Simulation summary

| crystal | space group | case | method | remark | Eb of the most stable configuration found (Eb > 0 for attraction) [eV] |
|---|---|---|---|---|---|
| Ru | #194 | defect pair of aluminum and off-center chlorine, each replacing one ruthenium atom,, 96-site supercell | PBEsol on rescaled r2SCAN geometries | the same calculation in r2SCAN missed its lab check on indium's pairs in Cu and Ag; may include binding to the vacancy beside Cl; the interaction reaches far, so further shells and periodic images may matter | 0.273 |